Calculations on monoclinic CuOSSr (Pm) (-3% uniaxial strain along [100]) with PBE+U yield a DOS near E_F (about ±0.2 eV) of 0.351 states/eV per atom.
Calculations on tetragonal barium ruthenium niobium oxide Ba₂RuNbO₆ (P4/mmm) (+1.5% biaxial strain in the (110) plane) with LDA yield a DOS near E_F (about ±0.2 eV) of 0.400 states/eV per atom, a spin polarization near the Fermi level of -4.04 %, a largest single-site spin moment (m_max) of 0.439 Bohr magnetons, a ΔE vs. the undeformed cell of 5.996 meV/atom and a mean in-plane normal stress in the tension-positive convention of 5.190 GPa.
Calculations on tetragonal Sb (I4₁/amd) with r2SCAN yield a DOS near E_F (about ±0.2 eV) of 0.502 states/eV per atom and an average band velocity magnitude at E_F of 14.53 10⁵ m/s.
Calculations on monoclinic Re₂S₃Se (Cm) with vdW-DF-cx yield a DOS near E_F (about ±0.2 eV) of 0.285 states/eV per atom.
Calculations on orthorhombic intermetallic Cu₆ZnBi (Pmm2) with LDA yield a DOS near E_F (about ±0.2 eV) of 0.283 states/eV per atom.
With LAK, we obtain for WC-type NV (remark: doubtful) a DOS near E_F (about ±0.2 eV) of 0.093 states/eV per atom.
With revTPSS, we obtain for alpha-Zr (P63/mmc) a DOS near E_F (about ±0.2 eV) of 1.074 states/eV per atom, an average band velocity magnitude at E_F of 3.293 10⁵ m/s and a structural energy difference relative to the P6/mmm form of 7.12 meV/atom.
With PBEsol, we obtain for a freestanding sheet of cobalt bismuth telluride CoBi₂Te₄ a DOS near E_F (about ±0.2 eV) of 0.418 states/eV per atom, a spin polarization near the Fermi level of 68.52 % and a largest single-site spin moment (m_max) of 0.786 Bohr magnetons.